We ran HSE on the Nb-Cl pair (Nb_Zr–Cl_O) in baddeleyite (O₂Zr) (charge 0, spin 1, on the O site with 3 Zr at a mean 2.09 Å, about C1 symmetry, nucleus: O with 3 Zr at 2.14 to 2.22 Å and 1 Nb at 2.18 Å, 2.18 Å from the atom with the most spin) and found that its isotropic ¹⁷O hyperfine coupling a is -0.23 MHz, its axial ¹⁷O hyperfine coupling b (A∥ = a + 2b) is 2.19 MHz, its quadrupole coupling eQVzz/h of ¹⁷O is 0.59 MHz, its field-gradient asymmetry η is 0.61, its net spin on the atom (in its Voronoi cell) is 0.065 electrons and its net p spin on the atom (in its PAW sphere) is 0.017 electrons.
When a substitutional Ir impurity at the Al site (Ir_Al) in alpha-Al₂O₃ [#167] (charge -2, spin 1, about C3 symmetry, nucleus: O with 4 Al at 1.84 to 2.00 Å, 4.87 Å from the atom with the most spin, mean of 3 alike) is calculated with PBEsol on HSE06 geometries (remark: this charge is never the stable one), the isotropic ¹⁷O hyperfine coupling a is -2.26 MHz, the axial ¹⁷O hyperfine coupling b (A∥ = a + 2b) is -0.40 MHz, the quadrupole coupling eQVzz/h of ¹⁷O is 2.89 MHz and the net spin on the atom (in its Voronoi cell) is 0.005 electrons.